First-principles data

We ran DFT (PBEsol) on the Mg-Pt-Au compound Mg<sub>3</sub>PtAu<sub>2</sub> (space group #123) and found that its atomic volume is 16.6 Å^3/atom.